Relaxed structures from a DFT study of C on Si's site near the interface of SiO2 on the polar faces of 4H-SiC

They can include metastable forms and reference structures, such as a clean host or a free molecule. Learned potentials proposed many of the starting structures, and made any amorphous part.

A periodic cell (C92H8O63Si119), relaxed in HSE06:
282
Lattice="11.0972 0 0 -0.4268 11.089 0 -0.8096 0.6209 25.9901" pbc="T T T"
C 4.059 4.655 0.503
C 3.175 7.651 0.639
C 7.982 1.097 0.72
C 4.942 1.655 0.656
C 0.926 5.33 0.706
C 6.162 6.884 0.699
C 8.289 9.057 0.697
C 10.855 0.153 0.776
C 1.893 2.414 0.774
C 7.039 3.919 0.784
C 9.234 6.063 0.765
C 0.189 8.323 0.815
C 5.311 9.842 0.782
C 2.321 10.587 0.76
C 10.032 3.074 0.87
Si 2.739 5.874 1.147
Si 3.635 2.92 1.24
Si 5.738 5.154 1.295
Si 7.878 7.331 1.307
Si 4.885 8.108 1.335
Si 7.045 10.359 1.258
Si 1.465 0.691 1.388
Si 6.605 2.203 1.353
Si 0.616 3.611 1.414
Si 8.748 4.341 1.395
Si -0.221 6.619 1.444
Si 1.902 8.847 1.352
Si 9.991 9.535 1.377
Si 4.039 11.066 1.365
Si 9.639 1.388 1.519
C 2.747 5.857 3.111
C 6.601 2.17 3.238
C 3.627 2.916 3.166
C 5.731 5.13 3.193
C 7.892 7.33 3.203
C 4.884 8.09 3.215
C 1.912 8.825 3.236
C 7.042 10.334 3.181
C 4.04 11.054 3.242
C 1.475 0.688 3.266
C 9.606 1.404 3.349
C 0.631 3.631 3.282
C 8.74 4.383 3.265
C -0.213 6.591 3.292
C 10.005 9.543 3.259
Si 5.315 3.404 3.843
Si 2.35 4.144 3.828
Si 7.442 5.615 3.848
Si 4.449 6.357 3.814
Si 1.504 7.09 3.849
Si 6.604 8.586 3.816
Si 6.178 0.446 3.858
Si 3.191 1.196 3.859
Si 0.216 1.913 3.928
Si 8.304 2.653 3.892
Si 10.451 4.864 3.896
Si 9.588 7.823 3.881
Si 3.614 9.325 3.865
Si 0.624 10.045 3.882
Si 8.73 10.767 3.902
C 6.174 0.428 5.75
C 5.317 3.393 5.742
C 2.35 4.139 5.736
C 7.444 5.611 5.74
C 4.454 6.355 5.719
C 1.498 7.085 5.744
C 6.597 8.576 5.721
C 3.188 1.185 5.76
C 0.205 1.909 5.799
C 8.3 2.646 5.77
C 10.446 4.863 5.771
C 9.587 7.82 5.763
C 3.612 9.317 5.757
C 0.625 10.042 5.774
C 8.726 10.765 5.78
Si 1.486 0.68 6.404
Si 9.581 1.407 6.384
Si 6.588 2.149 6.375
Si 3.617 2.904 6.387
Si 0.645 3.641 6.38
Si 8.729 4.375 6.37
Si 5.731 5.124 6.354
Si 2.766 5.856 6.381
Si -0.213 6.591 6.367
Si 7.867 7.34 6.356
Si 4.889 8.078 6.361
Si 1.912 8.81 6.387
Si 10.013 9.543 6.396
Si 7.018 10.287 6.391
Si 4.041 11.038 6.388
C 8.731 4.366 8.246
C 5.726 5.12 8.237
C -0.21 6.591 8.242
C 7.862 7.342 8.231
C 1.481 0.678 8.292
C 9.577 1.399 8.255
C 6.581 2.134 8.256
C 3.615 2.893 8.284
C 0.647 3.636 8.257
C 2.761 5.85 8.277
C 4.889 8.072 8.258
C 1.909 8.805 8.276
C 10.012 9.543 8.279
C 7.014 10.287 8.282
C 4.036 11.029 8.284
Si 10.041 3.113 8.846
Si 6.991 3.865 8.831
Si 9.163 6.123 8.82
Si 7.874 0.925 8.913
Si 4.883 1.659 8.939
Si 1.911 2.408 8.924
Si 4.034 4.615 8.916
Si 1.054 5.354 8.908
Si 6.164 6.839 8.883
Si 3.191 7.573 8.912
Si 0.199 8.309 8.898
Si 8.296 9.053 8.899
Si 5.309 9.791 8.919
Si 2.333 10.53 8.914
Si -0.664 11.274 8.906
C 10.05 3.095 10.705
C 6.98 3.85 10.68
C 9.16 6.123 10.666
C 7.876 0.925 10.822
C 1.906 2.411 10.829
C 4.036 4.609 10.822
C 1.05 5.344 10.815
C 6.162 6.833 10.779
C 3.192 7.57 10.817
C 0.192 8.297 10.786
C 8.292 9.048 10.791
C 5.306 9.786 10.824
C 2.325 10.526 10.802
C -0.67 11.277 10.796
C 4.877 1.651 10.867
Si 8.73 4.356 11.087
Si 1.469 0.676 11.409
Si 6.603 2.166 11.448
Si 5.769 5.094 11.385
Si -0.26 6.562 11.391
Si 7.879 7.3 11.381
Si 1.895 8.8 11.415
Si 10.01 9.544 11.39
Si 7.017 10.281 11.437
Si 9.584 1.427 11.453
Si 3.598 2.9 11.502
Si 0.6 3.622 11.455
Si 2.762 5.844 11.45
Si 4.898 8.062 11.462
Si 4.018 10.999 11.482
C 8.735 4.334 12.81
C 1.47 0.672 13.266
C 5.813 5.077 13.264
C -0.29 6.527 13.288
C 7.896 7.265 13.274
C 1.873 8.791 13.289
C 10.009 9.553 13.257
C 7.014 10.276 13.326
C 9.577 1.447 13.43
C 6.616 2.174 13.379
C 0.557 3.619 13.406
C 2.78 5.854 13.354
C 4.913 8.051 13.404
C 4.011 10.976 13.407
C 3.576 2.914 13.467
Si 10.189 4.788 13.839
Si 7.634 5.432 13.786
Si 9.591 7.808 13.835
Si 8.351 2.878 13.87
Si 4.55 6.292 13.919
Si 1.415 7.066 13.888
Si 0.61 10.038 13.879
Si 8.723 10.767 13.929
Si 6.163 0.425 13.964
Si 3.15 1.138 13.977
Si 0.218 1.865 13.995
Si 5.344 3.41 13.958
Si 2.24 4.19 14.037
Si 6.659 8.52 13.955
Si 3.547 9.208 14.037
C 8.715 4.404 15.127
H 1.252 7.136 15.335
O 4.787 6.152 15.548
O 9.536 7.93 15.465
O 0.651 10.192 15.524
O 6.052 0.438 15.579
O 2.926 1.002 15.608
O 5.509 3.623 15.587
O 6.988 8.547 15.584
O 8.73 10.494 15.559
O 0.414 1.637 15.656
O 1.978 4.471 15.651
O 3.309 8.927 15.654
Si 8.484 8.982 16.121
Si 1.5 0.512 16.234
H 8.698 4.443 16.212
Si 5.173 4.904 16.517
Si 6.194 0.732 17.146
H 10.373 1.752 17.064
Si 2.384 5.117 17.087
O 2.425 6.73 17.077
Si 3.048 8.228 17.112
O 7.423 1.756 17.338
O 3.864 4.556 17.395
O 4.858 1.442 17.741
O 6.254 5.264 17.655
O 8.747 8.9 17.688
O 4.497 8.178 17.808
O 1.154 11.429 17.84
O 9.997 1.515 17.92
O 6.04 10.385 17.855
O 2.038 9.055 18.07
O 1.487 4.573 18.316
Si 8.594 2.112 18.39
O 8.695 3.731 18.544
Si 5.557 9.05 18.639
O 8.929 6.428 18.716
Si 8.367 7.937 18.924
O 6.756 8.037 19.016
Si 1.441 10.263 18.967
Si 4.526 2.202 19.137
Si 5.857 5.019 19.248
O 2.967 2.598 19.278
O 5.459 3.467 19.405
Si 8.675 5.03 19.512
Si 1.852 3.697 19.644
H 4.807 5.915 19.721
O 8.186 1.373 19.77
O 0.09 9.907 19.781
O 4.872 9.545 20.003
O 7.195 5.202 20.141
O 2.508 10.633 20.148
O 0.497 2.979 20.16
O 4.941 1.15 20.28
O 9.007 8.531 20.264
O 9.754 4.798 20.685
Si 4.048 10.751 20.666
O 2.38 4.656 20.871
Si 10.055 9.575 20.893
Si 8.669 1.086 21.276
Si -0.531 3.531 21.298
O 9.232 10.893 21.346
O 9.534 2.382 21.733
O 0.905 6.595 21.866
O 7.333 0.888 22.188
Si 1.603 5.171 22.206
O -0.425 8.835 22.205
O 4.485 10.681 22.225
O 0.419 4.084 22.502
Si 0.091 7.494 22.933
Si 5.607 11.518 23.057
O 2.514 5.447 23.517
O 9.921 6.596 23.501
O 5.245 1.578 23.843
O 1.132 7.854 24.123
O 4.165 3.715 24.249
O 8.955 4.718 24.319
O 5.056 6.032 24.302
O 3.933 8.232 24.287
O 6.711 8.252 24.327
O 2.3 10.108 24.315
O 8.683 10.493 24.348
O 6.135 10.637 24.292
O -0.019 11.343 24.342
O 2.656 1.59 24.374
O 9.793 2.172 24.364
Si 3.684 5.18 24.608
C 9.633 5.934 24.664
Si 4.103 2.217 24.761
Si 5.317 7.546 24.824
Si 2.425 8.571 24.782
Si 7.325 9.713 24.838
Si 10.045 0.648 24.901
Si 1.485 11.351 24.906
Si 8.865 3.27 25.126
O -0.225 5.653 25.294
O 8.762 6.788 25.333
O 7.501 2.244 25.352
H 0.994 3.049 25.67
H 6.26 4.525 25.68
H -0.642 8.894 25.712
H 4.463 10.468 25.68

A periodic cell (C92H8O63Si119, charge -1, net moment 1 μB), relaxed in HSE06:
282
Lattice="11.0972 0 0 -0.4268 11.089 0 -0.8096 0.6209 25.9901" pbc="T T T"
C 4.056 4.616 0.544
C 4.921 1.614 0.664
C 9.979 2.999 0.736
C 9.229 6.051 0.738
C 6.157 6.83 0.723
C 3.173 7.612 0.679
C 8.261 9.008 0.722
C 10.838 0.096 0.784
C 7.936 0.942 0.828
C 1.879 2.361 0.759
C 7.021 3.851 0.772
C 0.185 8.278 0.833
C 5.299 9.787 0.828
C 2.305 10.546 0.789
C 1.06 5.317 0.994
Si 3.612 2.878 1.249
Si 2.787 5.843 1.242
Si 0.569 3.567 1.306
Si 8.753 4.281 1.296
Si 5.743 5.09 1.303
Si 7.868 7.291 1.341
Si 1.439 0.65 1.393
Si 6.596 2.139 1.361
Si -0.198 6.563 1.448
Si 4.882 8.059 1.367
Si 1.892 8.809 1.377
Si 9.974 9.49 1.387
Si 7.023 10.277 1.354
Si 4.026 11.024 1.378
Si 9.62 1.351 1.498
C 3.614 2.881 3.178
C 0.61 3.591 3.242
C 8.739 4.351 3.219
C 5.732 5.091 3.211
C 2.781 5.838 3.191
C 7.879 7.297 3.235
C 1.462 0.655 3.277
C 9.601 1.375 3.348
C 6.588 2.132 3.255
C -0.235 6.569 3.311
C 4.882 8.052 3.25
C 1.903 8.792 3.262
C 9.993 9.51 3.276
C 7.027 10.277 3.251
C 4.031 11.02 3.262
Si 5.307 3.369 3.85
Si 2.329 4.11 3.819
Si 7.448 5.569 3.843
Si 6.167 0.412 3.879
Si 3.178 1.164 3.865
Si 0.203 1.89 3.919
Si 8.302 2.628 3.873
Si 10.441 4.826 3.873
Si 4.465 6.323 3.858
Si 1.496 7.056 3.867
Si 9.576 7.793 3.898
Si 6.594 8.544 3.86
Si 3.607 9.291 3.882
Si 0.611 10.015 3.891
Si 8.724 10.743 3.913
C 2.337 4.11 5.741
C 7.443 5.58 5.747
C 6.165 0.404 5.772
C 3.18 1.159 5.772
C 0.199 1.887 5.803
C 8.293 2.625 5.768
C 5.307 3.368 5.755
C 10.439 4.835 5.767
C 4.46 6.33 5.758
C 1.489 7.061 5.763
C 9.578 7.797 5.785
C 6.589 8.545 5.758
C 3.606 9.29 5.779
C 0.617 10.018 5.789
C 8.722 10.744 5.796
Si 1.476 0.659 6.407
Si 9.575 1.388 6.383
Si 6.584 2.128 6.378
Si 3.607 2.881 6.389
Si 0.635 3.617 6.379
Si 8.727 4.349 6.37
Si 5.733 5.096 6.367
Si 2.76 5.829 6.386
Si -0.222 6.564 6.37
Si 7.862 7.31 6.37
Si 4.884 8.053 6.386
Si 1.903 8.786 6.397
Si 10.005 9.521 6.407
Si 7.013 10.264 6.403
Si 4.033 11.015 6.399
C 7.858 7.321 8.249
C 1.474 0.662 8.301
C 9.571 1.384 8.262
C 6.578 2.118 8.266
C 3.609 2.877 8.292
C 0.639 3.62 8.263
C 8.728 4.348 8.255
C 5.725 5.101 8.254
C 2.755 5.832 8.288
C -0.217 6.572 8.252
C 4.882 8.056 8.282
C 1.902 8.788 8.29
C 10.006 9.526 8.294
C 7.009 10.27 8.298
C 4.029 11.012 8.298
Si 6.989 3.848 8.84
Si 9.159 6.105 8.83
Si 7.87 0.91 8.919
Si 4.878 1.645 8.943
Si 1.904 2.394 8.927
Si 10.035 3.098 8.851
Si 4.03 4.6 8.921
Si 1.048 5.337 8.913
Si 6.16 6.822 8.896
Si 3.183 7.557 8.922
Si 0.192 8.291 8.906
Si 8.291 9.037 8.91
Si 5.304 9.776 8.93
Si 2.326 10.515 8.921
Si -0.671 11.259 8.911
C 10.046 3.086 10.715
C 6.977 3.84 10.692
C 9.156 6.114 10.679
C 7.871 0.916 10.832
C 1.901 2.404 10.834
C 4.032 4.603 10.829
C 1.045 5.336 10.825
C 6.159 6.823 10.793
C 3.186 7.561 10.829
C 0.187 8.288 10.798
C 8.287 9.039 10.806
C 5.302 9.778 10.835
C 2.32 10.518 10.81
C -0.676 11.268 10.804
C 4.873 1.645 10.875
Si 8.726 4.347 11.096
Si 1.464 0.67 11.409
Si 5.765 5.086 11.393
Si -0.264 6.554 11.401
Si 7.875 7.292 11.393
Si 1.889 8.793 11.423
Si 10.006 9.536 11.399
Si 7.012 10.275 11.448
Si 9.579 1.419 11.457
Si 6.598 2.158 11.456
Si 3.593 2.897 11.504
Si 0.597 3.616 11.459
Si 2.757 5.837 11.457
Si 4.894 8.054 11.469
Si 4.014 10.993 11.484
C 8.731 4.332 12.82
C 1.465 0.674 13.266
C 5.809 5.077 13.273
C -0.293 6.526 13.302
C 7.893 7.263 13.289
C 1.869 8.792 13.298
C 10.007 9.552 13.27
C 7.008 10.277 13.341
C 9.572 1.446 13.435
C 6.611 2.174 13.389
C 0.554 3.622 13.412
C 2.775 5.854 13.362
C 4.91 8.05 13.411
C 4.009 10.976 13.406
C 3.572 2.92 13.467
Si 10.185 4.786 13.848
Si 7.63 5.43 13.796
Si 8.347 2.876 13.879
Si 4.545 6.293 13.925
Si 1.413 7.067 13.898
Si 9.587 7.808 13.85
Si 0.608 10.043 13.887
Si 8.72 10.768 13.937
Si 6.154 0.429 13.978
Si 3.15 1.145 13.961
Si 0.213 1.87 13.992
Si 5.339 3.412 13.966
Si 2.233 4.195 14.049
Si 6.655 8.521 13.966
Si 3.547 9.212 14.037
C 8.712 4.401 15.137
H 1.254 7.141 15.345
O 9.531 7.936 15.48
O 0.659 10.218 15.53
O 6.022 0.458 15.594
O 2.938 1.03 15.59
O 5.499 3.63 15.596
O 4.778 6.158 15.552
O 6.983 8.553 15.597
O 8.727 10.501 15.567
O 0.412 1.661 15.652
O 1.965 4.494 15.663
O 3.321 8.942 15.655
Si 8.478 8.992 16.135
Si 1.514 0.551 16.216
H 8.694 4.441 16.223
Si 5.162 4.912 16.525
H 10.346 1.786 17.103
Si 2.376 5.143 17.102
O 2.439 6.759 17.089
Si 3.066 8.256 17.118
Si 6.162 0.777 17.16
O 7.392 1.805 17.328
O 3.85 4.562 17.398
O 6.236 5.289 17.662
O 8.737 8.927 17.701
O 4.826 1.486 17.76
O 4.518 8.204 17.812
O 1.212 11.512 17.814
O 9.953 1.544 17.949
O 6.021 10.433 17.873
O 2.059 9.11 18.053
O 1.478 4.628 18.339
Si 8.546 2.155 18.406
O 8.663 3.772 18.561
O 8.907 6.466 18.728
Si 5.551 9.097 18.663
Si 1.448 10.331 18.927
Si 8.373 7.98 18.957
O 6.764 8.113 19.072
Si 4.498 2.248 19.164
O 2.953 2.684 19.338
Si 5.838 5.05 19.26
O 5.46 3.494 19.415
Si 8.649 5.071 19.534
O 0.025 10.039 19.613
Si 1.818 3.773 19.695
H 4.772 5.938 19.712
O 8.096 1.415 19.768
O 4.824 9.581 20.003
O 7.167 5.26 20.149
O 0.464 3.037 20.177
O 2.466 10.664 20.157
O 4.899 1.181 20.294
O 9.072 8.56 20.277
O 9.732 4.851 20.698
Si 4.008 10.784 20.686
Si 10.083 9.702 20.804
O 2.293 4.755 20.923
Si 8.604 1.131 21.275
Si -0.582 3.57 21.32
O 9.192 10.954 21.284
O 9.479 2.418 21.693
O 0.753 6.626 21.933
O -0.169 9.092 22.044
O 7.289 0.878 22.192
O 4.441 10.698 22.236
Si 1.502 5.226 22.28
O 0.359 4.095 22.535
Si 0.107 7.753 22.879
Si 5.574 11.517 23.086
O 9.716 7.366 23.508
O 2.428 5.505 23.576
O 5.2 1.577 23.854
O 7.936 4.176 24.102
O 1.122 7.934 24.119
O 4.016 3.688 24.236
O 9.684 2.032 24.311
O 4.996 5.989 24.321
O 3.914 8.198 24.312
O 6.635 8.233 24.309
O 6.094 10.597 24.286
O 2.601 1.559 24.392
O 2.349 10.111 24.378
O 8.667 10.379 24.362
O -0.044 11.249 24.376
C 9.588 6.535 24.547
Si 3.619 5.165 24.639
Si 4.047 2.197 24.77
O -0.752 5.631 24.755
Si 5.29 7.493 24.843
Si 2.432 8.567 24.829
Si 7.277 9.668 24.851
Si 1.456 11.315 24.938
Si 9.571 11.661 24.903
Si 8.554 3.071 24.962
O 8.57 6.944 25.296
O 7.463 1.82 25.446
H 1.005 2.961 25.653
H 6.277 4.448 25.661
H -0.636 8.88 25.73
H 4.493 10.423 25.726

A periodic cell (C92H8O63Si119, charge -1, net moment 1 μB), relaxed in HSE06:
282
Lattice="11.0972 0 0 -0.4268 11.089 0 -0.8096 0.6209 25.9901" pbc="T T T"
C 4.051 4.617 0.549
C 4.929 1.633 0.688
C 9.965 3.078 0.75
C 9.209 6.086 0.744
C 6.126 6.847 0.738
C 3.168 7.635 0.687
C 8.295 9.035 0.682
C 10.854 0.161 0.808
C 7.953 0.986 0.803
C 1.884 2.389 0.769
C 7.026 3.885 0.793
C 5.311 9.808 0.811
C 2.317 10.573 0.799
C 1.041 5.349 0.924
C 0.209 8.33 0.852
Si 2.783 5.86 1.232
Si 3.618 2.891 1.265
Si 0.568 3.595 1.301
Si 5.735 5.111 1.316
Si 7.851 7.337 1.287
Si 7.051 10.302 1.299
Si 1.451 0.68 1.41
Si 6.606 2.164 1.369
Si 8.74 4.323 1.362
Si -0.202 6.608 1.427
Si 4.879 8.086 1.368
Si 1.907 8.842 1.398
Si 9.982 9.539 1.379
Si 4.041 11.041 1.385
Si 9.624 1.405 1.495
C 3.619 2.899 3.19
C 0.616 3.625 3.237
C 5.729 5.109 3.221
C 2.777 5.855 3.18
C 7.887 7.315 3.204
C 7.039 10.3 3.221
C 1.473 0.681 3.29
C 9.604 1.409 3.349
C 6.596 2.153 3.261
C 8.736 4.375 3.256
C -0.229 6.592 3.293
C 4.884 8.076 3.251
C 1.913 8.818 3.276
C 10.001 9.54 3.273
C 4.04 11.037 3.268
Si 2.334 4.13 3.823
Si 7.444 5.6 3.848
Si 6.604 8.568 3.84
Si 6.179 0.427 3.872
Si 3.188 1.182 3.875
Si 0.208 1.915 3.918
Si 8.303 2.648 3.889
Si 5.311 3.387 3.858
Si 10.444 4.853 3.877
Si 4.464 6.345 3.855
Si 1.499 7.079 3.864
Si 9.577 7.82 3.882
Si 3.616 9.312 3.893
Si 0.616 10.04 3.896
Si 8.729 10.768 3.902
C 2.339 4.128 5.743
C 6.595 8.563 5.747
C 6.171 0.419 5.77
C 3.186 1.175 5.779
C 0.202 1.908 5.803
C 8.295 2.642 5.778
C 5.31 3.384 5.762
C 10.443 4.856 5.769
C 7.443 5.603 5.75
C 4.458 6.347 5.756
C 1.49 7.078 5.762
C 9.581 7.814 5.774
C 3.61 9.307 5.786
C 0.62 10.036 5.793
C 8.724 10.764 5.79
Si 1.479 0.676 6.409
Si 9.578 1.405 6.385
Si 6.586 2.142 6.382
Si 3.61 2.897 6.394
Si 0.637 3.636 6.383
Si 8.727 4.368 6.371
Si 5.733 5.114 6.369
Si 2.761 5.846 6.388
Si -0.221 6.583 6.37
Si 7.865 7.33 6.367
Si 4.889 8.07 6.384
Si 1.906 8.803 6.398
Si 10.007 9.538 6.402
Si 7.017 10.28 6.399
Si 4.039 11.03 6.403
C 7.859 7.335 8.247
C 1.474 0.675 8.303
C 9.573 1.395 8.264
C 6.578 2.129 8.27
C 3.609 2.889 8.297
C 0.64 3.633 8.266
C 8.728 4.362 8.257
C 5.725 5.114 8.255
C 2.755 5.845 8.29
C -0.217 6.585 8.252
C 4.885 8.068 8.281
C 1.903 8.8 8.291
C 10.006 9.538 8.291
C 7.011 10.282 8.296
C 4.032 11.025 8.302
Si 6.989 3.86 8.841
Si 9.159 6.118 8.83
Si 7.87 0.92 8.92
Si 4.878 1.656 8.948
Si 1.905 2.406 8.93
Si 10.035 3.109 8.853
Si 4.03 4.611 8.924
Si 1.048 5.35 8.915
Si 6.161 6.833 8.896
Si 3.185 7.569 8.923
Si 0.192 8.304 8.905
Si 8.292 9.048 8.909
Si 5.305 9.788 8.931
Si 2.327 10.527 8.922
Si -0.67 11.27 8.912
C 10.044 3.093 10.716
C 6.975 3.848 10.694
C 9.155 6.121 10.68
C 7.87 0.923 10.834
C 1.899 2.411 10.838
C 4.03 4.609 10.833
C 1.044 5.343 10.826
C 6.158 6.83 10.794
C 3.185 7.568 10.83
C 0.185 8.295 10.798
C 8.286 9.046 10.806
C 5.301 9.785 10.838
C 2.319 10.525 10.812
C -0.677 11.275 10.806
C 4.871 1.652 10.879
Si 8.724 4.354 11.097
Si 1.462 0.676 11.413
Si 5.763 5.092 11.395
Si -0.266 6.561 11.401
Si 7.874 7.298 11.393
Si 1.888 8.799 11.423
Si 10.004 9.543 11.4
Si 7.011 10.28 11.449
Si 9.578 1.425 11.46
Si 6.597 2.164 11.458
Si 3.591 2.902 11.509
Si 0.594 3.621 11.461
Si 2.755 5.843 11.46
Si 4.893 8.06 11.471
Si 4.012 10.999 11.489
C 8.728 4.335 12.822
C 1.462 0.675 13.271
C 5.806 5.078 13.276
C -0.296 6.528 13.302
C 7.89 7.265 13.288
C 1.866 8.793 13.298
C 10.003 9.554 13.27
C 7.007 10.278 13.341
C 9.569 1.447 13.439
C 6.609 2.175 13.391
C 0.55 3.622 13.414
C 2.771 5.855 13.366
C 4.907 8.051 13.414
C 4.005 10.977 13.413
C 3.568 2.919 13.475
Si 10.182 4.789 13.849
Si 7.627 5.432 13.797
Si 9.585 7.81 13.849
Si 8.344 2.878 13.881
Si 4.542 6.293 13.929
Si 1.409 7.069 13.899
Si 0.604 10.042 13.886
Si 8.716 10.768 13.942
Si 6.154 0.427 13.978
Si 3.145 1.143 13.974
Si 0.21 1.869 13.998
Si 5.336 3.412 13.969
Si 6.652 8.521 13.966
Si 3.542 9.21 14.043
Si 2.228 4.194 14.051
C 8.709 4.402 15.139
H 1.248 7.143 15.345
O 9.529 7.933 15.479
O 0.648 10.206 15.53
O 6.03 0.443 15.592
O 2.924 1.018 15.603
O 5.497 3.626 15.598
O 4.77 6.153 15.557
O 6.979 8.548 15.597
O 8.723 10.494 15.572
O 0.405 1.651 15.658
O 1.951 4.484 15.665
O 3.308 8.928 15.66
Si 8.474 8.983 16.137
Si 1.499 0.533 16.227
H 8.692 4.441 16.225
Si 5.152 4.905 16.528
H 10.344 1.77 17.101
Si 2.361 5.124 17.107
O 2.418 6.739 17.094
Si 3.047 8.236 17.12
Si 6.165 0.75 17.16
O 7.398 1.769 17.341
O 3.838 4.549 17.396
O 4.827 1.466 17.744
O 6.221 5.275 17.671
O 8.73 8.901 17.704
O 4.496 8.183 17.818
O 1.172 11.471 17.828
O 6.011 10.403 17.871
O 9.962 1.523 17.951
O 2.036 9.082 18.058
O 1.469 4.596 18.346
Si 8.553 2.121 18.417
O 8.652 3.74 18.564
O 8.892 6.428 18.727
Si 5.537 9.071 18.664
Si 8.354 7.943 18.949
Si 1.431 10.296 18.945
Si 4.484 2.215 19.149
O 6.746 8.077 19.059
O 2.926 2.616 19.296
Si 5.816 5.03 19.265
O 5.419 3.479 19.414
Si 8.63 5.036 19.538
Si 1.809 3.712 19.682
H 4.759 5.928 19.72
O 0.034 9.97 19.679
O 8.121 1.383 19.784
O 4.823 9.558 20.011
O 0.448 3.008 20.19
O 7.148 5.227 20.153
O 2.463 10.64 20.157
O 4.897 1.155 20.277
O 9.04 8.512 20.279
O 9.707 4.811 20.708
Si 4.005 10.764 20.689
Si 10.054 9.633 20.838
O 2.339 4.652 20.922
Si 8.6 1.087 21.299
Si -0.599 3.537 21.337
O 9.179 10.896 21.306
O 9.493 2.363 21.731
O 0.884 6.594 21.881
O -0.275 8.961 22.106
O 7.263 0.854 22.18
O 4.414 10.689 22.24
Si 1.55 5.154 22.259
O 0.345 4.099 22.536
Si 0.165 7.628 22.869
Si 5.599 11.418 23.112
O 9.968 6.774 23.535
O 2.421 5.398 23.595
O 5.245 1.44 23.97
O 7.932 4.214 24.032
O 1.125 7.867 24.136
O 4.114 3.652 24.247
O 6.151 10.386 24.187
O 4.961 5.982 24.332
O 3.887 8.202 24.308
O 8.542 10.773 24.347
O 2.637 1.563 24.403
O 9.814 2.252 24.401
C 9.171 7.272 24.433
O 6.639 8.096 24.381
O 8.938 8.494 24.396
O 2.272 10.097 24.361
O -0.05 11.343 24.392
Si 3.632 5.11 24.651
Si 4.094 2.164 24.799
Si 2.414 8.569 24.837
Si 7.465 9.568 24.772
Si 10.013 0.747 24.926
Si 5.247 7.483 24.861
Si 1.45 11.34 24.944
Si 8.556 3.173 24.961
O 8.765 6.438 25.315
O 7.478 1.912 25.43
H 1.018 2.973 25.664
H 6.299 4.489 25.682
H 4.498 10.428 25.706
H -0.567 8.97 25.753
